First-principles data

| compound | symmetry | functional | result |
|---|---|---|---|
| La₅Al₂Ge₂ | Cmce | r2SCAN | ε″ (interband, 0.5 eV) 63; ε″ (interband, 0.75 eV) 41; ε″ (interband, 1 eV) 29; ε″ (interband, 1.25 eV) 22; ε″ (interband, 1.5 eV) 19; ε″ (interband, 2 eV) 17 |
| IrPdB | Fdd2 | r2SCAN | ε″ (interband, 0.5 eV) 98; ε″ (interband, 0.75 eV) 69; ε″ (interband, 1 eV) 41; ε″ (interband, 1.25 eV) 29; ε″ (interband, 1.5 eV) 23; ε″ (interband, 2 eV) 17 |
| BaRh₂P₂ | I4/mmm | r2SCAN | ε″ (interband, 0.5 eV) 21; ε″ (interband, 0.75 eV) 14; ε″ (interband, 1 eV) 15; ε″ (interband, 1.25 eV) 16; ε″ (interband, 1.5 eV) 12; ε″ (interband, 2 eV) 9.0 |
| HfZrTi | P-6m2 | r2SCAN | ε″ (interband, 3 eV) 17; ε″ (interband, 5 eV) 7.4 |